Calculated properties

tetragonal dimolybdenum nitride (No. 141), point defect Cuᵢ / RPBE on r2SCAN geometries (remark: not checked against measurements; the host's order may not be its lowest; the perfect host can distort, which makes this less sure; the ideal crystal is unstable in this method; a lower, rearranged form of the interstitial may be missing) / solution energy (against bulk Cu) 2.76 eV